DFT results

- wurtzite gallium nitride (space group P63mc, No. 186), substitutional Tc impurity at the Ga site, charge +2, spin 1, about C3v symmetry, nucleus: Ga with 4 N at 1.92 to 2.02 Å, 3.24 Å from the atom with the most spin, mean of 6 alike: PBEsol on HSE06 geometries nuclear quadrupole coupling constant (NQCC) of gallium-69 27.3 MHz, integrated spin magnetization in the atom's Voronoi volume 0.015 electrons